First-principles data

r²SCAN+D3(BJ) run on ordered W₀.₅Mo₀.₅S₀.₅Se₁.₅ (Pm, monoclinic), 2D sheet, 2-layer-thick film finished: energy of cleavage = 0.47 J/m²
PBEsol run on NiCuTe (F-43m), (110) surface, 10.2 Å film finished: density of electronic states g(E) within roughly 0.2 eV on either side of the Fermi level = 0.495 states/eV per atom
HISS run on Ti₄AlGeN₂ (P6̄m2, hexagonal) finished: calculated band-gap energy = 0.00 eV
MACE-MPA-0 (machine-learned potential) run on Fe₂IrRh₆ (C2/m, monoclinic), (0 0 1)-oriented surface, 6.4 Å thick film finished: surface energy per unit area = 2.00 J/m²
HSE06 run on IrRhCoNi (R3m, rhombohedral), (112̄0)-oriented surface, 5.3 Å thick film finished: calculated band-gap energy = 0.00 eV
r²SCAN+SOC run on SrMgPdZn (R3m, rhombohedral), Ca(Sr) center, 1/13 substitution finished: density of electronic states g(E) within roughly 0.4 eV on either side of the Fermi level = 0.472 states/eV per atom
EV93 run on CuGeO₃ (C2/m, monoclinic) (remark: not the ground state) finished: largest local spin magnetic moment μ_spin = 0.633 μB
LDA run on kotulskite (PdTe), Br(Te) center, 1/16 substitution finished: density of electronic states g(E) within roughly 0.4 eV on either side of the Fermi level = 0.540 states/eV per atom
PBEsol run on ordered InP₀.₁₂₅As₀.₃₇₅Sb₀.₅ (Pmm2, orthorhombic), Mg(In) center (site 8 of 8), 1/16 substitution (remark: doubtful) finished: substitutional energy = 0.02 eV
MACE-MPA-0 (machine-learned potential) run on D019 Ni₃In, W(Ni) center, 1/18 substitution finished: substitutional energy = 0.77 eV
HSE12+SOC run on HfTiNbSn, (110) film, about 12 Å thick, with Al for the outermost Sn finished: work function = 4.44 eV
rMS-RPBEl run on Au₄Ag₃Al (P4/mmm, tetragonal) (remark: doubtful: it includes the strain energy of another functional's geometry) finished: E_form = -0.18 eV per atom
MACE-MPA-0 (machine-learned potential) run on MgIn₂Se₄ (I4̄, tetragonal), Ge(In) center (site 1 of 2), 1/10 substitution finished: substitutional energy = 0.99 eV
HLE17 run on AgBGeO4 (I-4), (100) surface, 4.9 Å film finished: ionization energy = 7.28 eV
HSE06 run on CaIrAu (Imma, orthorhombic) finished: volume = 19.4 Å³/atom
LDA run on ordered In₀.₃₇₅Ga₀.₆₂₅Te₀.₅Se₀.₅ (Pm, monoclinic) finished: calculated largest spacing between adjacent energy levels near the Fermi level = 0.311 eV, calculated energy of the lowest unoccupied state relative to the highest occupied state = 0.311 eV